Computed values

formula & case & theory & remark & result \\
\hline
V_Ru on hcp Ru(10$\bar{1}$1) & bulk-truncated surface, most stable termination & DFT (PBEsol) & not checked against measurements & E^f with respect to bulk 1.34 eV \\
a-InGaZnO$_{4}$ model prepared by cooling at 270 K/ps & In atom (bonded to 6 O; to 5 O without the defect; 3.85 Å from the defect) at an O vacancy holding one H (charge -1; as H on metal; the missing O was bonded to 1 In and 2 Ga; nearest metals Ga at 1.7 Å, Ga at 1.8 Å, In at 2.5 Å, Ga at 3.4 Å and Zn at 3.4 Å) & DFT (r2SCAN) & not checked against measurements; a learned potential made the glass; metals trap two of the electrons, and in HSE06 such forms are almost never as stable as charge +1; includes a lasting rearrangement of the glass; without the cell's charged background, about 0.2 eV higher per unit of positive charge; with the core hole its sign may differ & initial-state In 1s core-level shift (CLS) from the mean In binding energy in the defect-free film -0.21 eV; In 1s binding energy shift without final-state effects, relative to the same atom in the absence of the defect -0.11 eV \\
amorphous In-Zn mixed oxide with a molar In-to-Zn ratio of 1:2 & O atom (bonded to 1 In and 3 Zn at 1.98 to 2.24 Å), undefected host, quenched structure no. 2 & LAK on r2SCAN geometries & such values missed their lab check; a learned potential made the glass & nuclear quadrupole coupling constant C_Q of ¹⁷O 1.18 MHz \\
gaseous CFCl2 & name: dichlorofluoromethyl radical & binary-encounter-Bethe (BEB) theory on Hartree-Fock orbitals with an ωB97M-V threshold & not checked against measurements & k$_{iz}$ (Maxwellian, T$_{e}$ = 2 eV) 1.4e-16 m³/s; k$_{iz}$ (Maxwellian, T$_{e}$ = 3 eV) 1.2e-15 m³/s; k$_{iz}$ (Maxwellian, T$_{e}$ = 5 eV) 8.5e-15 m³/s; k$_{iz}$ (Maxwellian, T$_{e}$ = 10 eV) 5e-14 m³/s \\
surface decomposition of SiBr$_{2}$CH$_{3}$* to SiBrCH$_{3}$* + Br* on the Si termination of tetragonal-phase MoSi$_{2}$(112) & - & RPBE//rev-vdW-DF2 & not checked against measurements & energy change of the surface reaction, each species adsorbed on its own -0.20 eV \\
neutral C atom interacting with a neutral Ru atom in vacuum & lowest electronic state found, unrestricted calculation & scalar-relativistic Hartree-Fock & unlike r2SCAN's & difference between the numbers of majority- and minority-spin electrons at 0.2 Å 2; difference between the numbers of majority- and minority-spin electrons at 1.1 Å 2; difference between the numbers of majority- and minority-spin electrons at 1.2 Å 2; difference between the numbers of majority- and minority-spin electrons at 1.3 Å 2; difference between the numbers of majority- and minority-spin electrons at 1.4 Å 2 \\
Ti substituting for one Si atom at a depth of 1.4 Å in Si-terminated NiSi$_{2}$(111) & - & rev-vdW-DF2 & this method missed its lab check on pure metals & E$_{sub}$ (Ti replacing Si, solid Ti and Si as references) -0.19 eV; segregation energy ΔE$_{seg}$ referenced to a like site 4.6 Å beneath the surface (negative values favour this site) 0.38 eV \\
1,3-dimethylimidazol-2-ylidene adsorbed on bare RuO2(110) & coverage 0.85 per nm², intact & vdW-DF2 & the same calculation in r2SCAN+rVV10 missed its lab check & adsorption energy, negative when adsorption is favourable -2.55 eV \\
gas-phase reaction BiH2(NHMe) → BiH3 + HN=CH2 & - & PBE0-D3(BJ) & not checked against measurements & ΔH_298K for the reaction 87.6 kJ/mol; molar reaction entropy Δ_rS_m at 298 K and 1 bar 143 J/(mol K) \\
gas-phase dissociative ionization e⁻ + SnHEt3 → SnHEt2⁺ + C2H5 + 2 e⁻ & - & B2GP-PLYP-D3(BJ)//ωB97X-D3(BJ) & not checked against measurements & 0 K thermochemical limit for the reaction 9.19 eV \\
amorphous multicomponent oxide with In, Ga and Zn cations in a mole ratio of 2:1:1 & Ga atom (with a share of the trapped electrons; neighbours O at 1.85, 1.85 and 1.97 Å; nearest metal In at 2.77 Å; 5.24 Å from the defect) at interstitial H (charge -1; as a hydroxyl; nearest metals Ga at 2.4 Å, Zn at 2.6 Å, Ga at 2.6 Å, Ga at 2.6 Å and In at 2.9 Å) & HSE06 ΔSCF on r2SCAN geometries & not checked against measurements; a learned potential made the glass; the structure isn't a minimum in HSE06; metals trap two of the electrons, and in HSE06 such forms are almost never as stable as charge +1; includes a lasting rearrangement of the glass; without the cell's charged background, about 0.2 eV higher per unit of positive charge & Ga 2p XPS binding energy shift vs. the mean over Ga atoms in the defect-free film -0.15 eV \\
gas-phase reaction MoCl4(thf)2 + H2 → MoHCl3(thf)2 + HCl & thf: tetrahydrofuran & transition-state theory on r2SCAN-D4//PBE0-D3(BJ) & not checked against measurements; oxidative addition wasn't searched & log10 of the effective first-order rate constant in s⁻¹ for 100 Pa of coreactant at 200 °C -9.8; log10 of the effective first-order rate constant in s⁻¹ for 100 Pa of coreactant at 300 °C -7.4; log10 of the effective first-order rate constant in s⁻¹ for 100 Pa of coreactant at 400 °C -5.7 \\